DFT results

[DFT-PBE] VTiSi2 in Cmmm: formation energy = -0.41 eV atom⁻¹
[DFT-PBEsol] PbHf2SiO8 in P3m1, trigonal: density ρ = 3.698 g/cm^3, nearest-neighbor distance averaged over all atoms = 1.806 angstrom, a = 6.072 angstrom, unit-cell edge length c = 10.13 angstrom, ⟨d⟩ from the Hf site to its 4 NNs = 1.923 angstrom